First-principles data

## antifluorite dimagnesium stannide (Fm-3m)
PBE+SOC results
density of states within about 0.2 eV of the Fermi level: 0.095 states/eV per atom

## ZrSe3 (P21/m), -0.75% uniaxial strain along [100]
rev-vdW-DF2 results
density of states within about 0.2 eV of the Fermi level: 0.094 states/eV per atom
energy relative to the unstrained cell: 0.505 meV/atom
uniaxial stress, positive in tension: -0.747 GPa

## VWN2 (Imm2), +1.6% uniaxial strain along [001]
PBEsol results
density of states within about 0.2 eV of the Fermi level: 0.530 states/eV per atom
mean Fermi velocity: 3.800 10⁵ m/s

## tellurium (Pm-3m), -3% uniaxial strain along [110], other dimensions held
PBEsol results
density of states within about 0.2 eV of the Fermi level: 0.546 states/eV per atom
mean Fermi velocity: 15.71 10⁵ m/s
uniaxial stress, positive in tension: -2.258 GPa

## Nb2S3Se (P3m1)
optB86b-vdW results
density of states within about 0.2 eV of the Fermi level: 0.887 states/eV per atom

## famatinite Cu3SbS4 (I-42m)
PBEsol results
density of states within about 0.2 eV of the Fermi level: 0.244 states/eV per atom

## MoN (P63/mmc), +2% biaxial strain in the (0001) plane
PBEsol results
density of states within about 0.2 eV of the Fermi level: 0.389 states/eV per atom
energy relative to the unstrained cell: 17.18 meV/atom
mean in-plane stress, positive in tension: 13.42 GPa

## LiPbTiH6 (F-43m), -2% biaxial strain in the (001) plane
PBE results
density of states within about 0.2 eV of the Fermi level: 0.409 states/eV per atom
largest spin moment on one atom: 0.230 μB
energy relative to the unstrained cell: 2.144 meV/atom
mean in-plane stress, positive in tension: -1.565 GPa

## WTaC2 (R-3m)
PBE results
remark: doubtful: the k-mesh, or the interpolation on it, may be too coarse
density of states within about 0.2 eV of the Fermi level: 0.380 states/eV per atom

## ZrNbS2Te2, atomically thin sheet, +2.4% biaxial strain in its plane
r2SCAN results
density of states within about 0.2 eV of the Fermi level: 0.585 states/eV per atom
energy relative to the unstrained cell: 9.865 meV/atom
mean in-plane stress, positive in tension: 1.715 N/m

## MnCoPd3Fe3 (Pmm2)
PW91 results
density of states within about 0.2 eV of the Fermi level: 0.892 states/eV per atom
spin polarisation near the Fermi level: -65.83 %
largest spin moment on one atom: 3.668 μB

## Hf2Br3Cl3 (Cm), +2% biaxial strain in the (001) plane, other dimensions held
PBE+D3(BJ) results
density of states within about 0.2 eV of the Fermi level: 0.702 states/eV per atom
energy relative to the unstrained cell: 4.852 meV/atom
mean in-plane stress, positive in tension: 1.498 GPa

## TlPt5Si (P4/mmm), +2.25% biaxial strain in the (001) plane
PBEsol results
density of states within about 0.2 eV of the Fermi level: 0.565 states/eV per atom
energy relative to the unstrained cell: 14.99 meV/atom
mean in-plane stress, positive in tension: 6.216 GPa

## Sn2GeSi (R3m)
PBE results
density of states within about 0.2 eV of the Fermi level: 0.179 states/eV per atom
mean Fermi velocity: 4.637 10⁵ m/s

## WCrB2 (Amm2), +2.4% biaxial strain in the (100) plane, other dimensions held
PBEsol results
density of states within about 0.2 eV of the Fermi level: 0.644 states/eV per atom
mean Fermi velocity: 3.829 10⁵ m/s
energy relative to the unstrained cell: 26.37 meV/atom
mean in-plane stress, positive in tension: 17.02 GPa

## LiAlPI (R3m)
PBEsol+SOC results
remark: doubtful
density of states within about 0.2 eV of the Fermi level: 0.131 states/eV per atom